Computed values

detailed balance with unit sticking on rev-vdW-DF2 run on adsorbed CH3OH on Al/Ru-terminated RuAl(110) (remark: this method missed its lab check on binding energies) finished: desorption rate constant at 200 °C, log10(k/s⁻¹) = 9.3, desorption rate constant at 300 °C, log10(k/s⁻¹) = 10.4, desorption rate constant at 400 °C, log10(k/s⁻¹) = 11.2